We ran PBEsol on r²SCAN+rVV10 geometries on a freestanding HfO₂ membrane with (101) faces and 6 cation layers, derived from the tetragonal P42/nmc polymorph (3.6 × 3.6 × 5.2 Å cell setting, bare surfaces, 1 Hf replaced by Ca in the 2nd cation layer and 1 O removed from the slab per 45 Å² cell) (remark: the same calculation in r2SCAN+rVV10 missed its lab check; the doped film is only metastable; the doped film is only metastable with the dopants in the middle) and found that its segregation energy from the film's middle (negative if favorable) is -0.799 eV per Ca.